PET-OMat-S (machine-learned potential) run on HfIrSi₂ (100) surface (space group #31), 6.1 Å thick film finished: surface energy = 1.4 J m⁻²
GGA-PBEsol run on PtVSi (101̄0) surface (space group #194), 10.9 Å thick film finished: work function = 5.1 eV
GGA-PBEsol run on LiCuO (110) surface (space group #139), 18.1 Å thick film (remark: doubtful: it includes the strain energy of another functional's geometry) finished: surface energy = 0.4 J m⁻²
HSE run on Cs₂TiPCl (112̄0) surface (space group #187), 6.4 Å thick film (remark: doubtful: this k-mesh is coarse for a metal) finished: electron affinity = 2.0 eV
LAK run on cubic perovskite cesium cadmium fluoride (space group #221), V(Cd)⁰, supercell of 35 atoms finished: total spin moment per cell = 2 Bohr magnetons, largest local magnetic moment (spin contribution) = 0.119 Bohr magnetons
GGA-PBEsol run on PtNiGe₂ (100) surface (space group #31), 3.6 Å thick film finished: surface energy = 1.2 J m⁻²
r²SCAN+rVV10 run on nickel trialuminide (112̄0) surface (space group #166), 4.3 Å thick film finished: density of states within about 0.2 eV of the Fermi energy = 0.644 states/eV per atom
GGA-PBE run on gallium fluoride (space group #167), S(F), 4.17% S substitution finished: total spin moment per cell = 1 Bohr magnetons, largest local magnetic moment (spin contribution) = 0.926 Bohr magnetons
GGA-PBE run on ordered In₀.₅Ga₀.₅P₀.₅As₀.₅, (112̄0)-cut slab, with a thickness of about 8 Å, orientation given in the ordered crystal's own axes finished: electron affinity = 3.7 eV
GGA-PBEsol run on ordered Ga₀.₅Al₀.₅Sb₀.₂₅As₀.₇₅ (space group #42) finished: average volume per atom = 24 A^3/atom
HSE06@PBE run on Li2HfO3 (space group C2/m), (100) surface, 9.3 Å film finished: calculated direct gap Eg,dir = 6.310 eV
RPBE run on wurtzite beryllium telluride, Bi(Te), 25% Bi substitution finished: calculated largest energy gap near the Fermi level = 0.794 eV, calculated ε(lowest unoccupied) − ε(highest occupied) = 0.000 eV [observed: undoped BeTe (F-43m): band gap = 2.8 eV (indirect)]